r²SCAN gives the 16 O atoms (those within 4 Å of the defect) at an O vacancy holding one H (charge -1; as H on metal; the missing O was bonded to 3 In; nearest metals In at 1.9 Å, In at 1.9 Å, In at 2.0 Å, Zn at 2.9 Å and Ga at 3.5 Å) in amorphous InGaZnO4 (cooled at 3 K/ps) (remark: not checked against measurements; a learned potential made the glass; metals trap two of the electrons, and in HSE06 such forms are almost never as stable as charge +1; includes a lasting rearrangement of the glass; without the cell's charged background, about 0.2 eV higher per unit of positive charge) an average defect-induced change in the initial-state O 1s binding energy of the same atoms of -0.08 eV.